Calculated properties

Formula, Functional, Remark, Result
SrTa₂O₆(101)/SnS₂(0001) interface, r2SCAN+rVV10, -, work of separation per unit area 0.324 J/m²; d_min (film–substrate) 2.95 Å; interfacial dipole energy -0.376 eV
HgI₂(001)/tetragonal HfO₂(001) interface, r2SCAN+rVV10, -, work of separation per unit area 0.198 J/m²; d_min (film–substrate) 3.25 Å; interfacial dipole energy -0.204 eV
Hf3Pb on amorphous Al2O3, r²SCAN, a learned potential made the glass; this method failed a lab check: effective work function on HfO₂, eWF 3.84 eV
TiPtGe(110)/IrP₃(110) interface, r2SCAN+rVV10, -, work of separation per unit area 3.05 J/m²; d_min (film–substrate) 2.35 Å; interfacial dipole energy 0.113 eV